First-principles data

1. CdAl2O4 [P2_1/m], -2% (001) biaxial strain: TASK theoretical Eg^dir 4.041 eV
2. Nb3SbO8F4 [Pmm2]: HSEsol theoretical Eg^dir 3.467 eV
3. ordered Cd0.5Hg0.5S [Pna2_1], +1.5% (001) biaxial strain: r2SCAN+SOC theoretical Eg^dir 0.693 eV
4. K2AlGaS4 [C2]: HSE06 theoretical Eg^dir 4.348 eV
5. HgCd3Se2Te2 [R3m]: HSE06 theoretical Eg^dir 0.631 eV
6. Ca2Ag2Bi2Se3S3 [Pm], cell parameters taken from Sr2Ag2Bi2Se3S3: HSE06 theoretical Eg^dir 1.666 eV
7. Ga5Al3P6As2 [Cm]: HSE06 theoretical Eg^dir 2.446 eV
8. Li2SrSnSe4 [I-42m]: PBEsol theoretical Eg^dir 1.527 eV